* reaction Mo((CH3)3CN)2(N(CH3)2)2* + H* → Mo((CH3)3CN)2(N(CH3)2)* + HN(CH3)2* on Mo(111): rev-vdW-DF2 (remark: this method missed its lab check; only an estimate, as no saddle converged; the top lies below the separated reactants or products) activation barrier from the separately adsorbed reactants -0.01 eV
* conversion of adsorbed (CH3)3CNH2 and adsorbed oxygen into adsorbed CH3C(CH2)(CH3)NH2 and adsorbed OH on Ru(0001): RPBE//rev-vdW-DF2 activation barrier from the separately adsorbed reactants 1.68 eV
* step from cyclo[CCCH2CH2CHCHCH2CH]* and O* (initial state) to cyclo[CCCH2CHCHCHCH2CH]* and OH* (final state) on the Rh(211) facet: optB88-vdW//rev-vdW-DF2 (remark: the same calculation in rev-vdW-DF2 missed its lab check) activation barrier from the separately adsorbed reactants 1.52 eV